With HISS, we obtain for Al2O3 (Pnma) (remark: doubtful: the cells may differ in a second way, such as a distortion that only some of them made, so their differences needn't come from the stated change) a calculated smallest valence-to-conduction band gap at the same k-point of 6.679 eV. Measurements on Al2O3 (α, R-3c) find a band gap of 8.8 eV (direct).
Calculations on HfAgPO₅ (C2/c, #15) with DFT-HSE06 yield a volume per atom of 13 Å³ per atom.